Computed values

When randomly placed In atoms on Si sites in NiSi (Pnma) (3.1 per 100 lattice sites, or 6% of the Si sites) is calculated with DFT-PBEsol, the shortest distance from In to the nearest In is 2.87 Å, the shortest distance from In to the nearest Si is 2.68 Å, the shortest distance from In to the nearest Ni is 2.40 Å, the shortest distance from Si to the nearest Si is 2.54 Å, the shortest distance from Si to the nearest Ni is 2.19 Å and the shortest distance from Ni to the nearest Ni is 2.47 Å.